Within r²SCAN, Se substituted for the threefold N of a dangling bond backed by two Si and one Ga, near the interface of Si3N4 with the polar faces of Al0.25Ga0.75N (1.3 Å into the a-Si3N4 layer from interface 1 with the (0001) metal face of Al0.25Ga0.75N) (remark: one site in one model; one charge is only metastable; the glass itself may hold the carrier; the defect moves or rebonds away from this site; the same calculation in HSE06 missed its lab check) is found to have an ε(+2/+1) − E_VBM, Al0.25Ga0.75N of 0.70 eV and an ε(+2/0) − E_VBM, Al0.25Ga0.75N of 0.72 eV.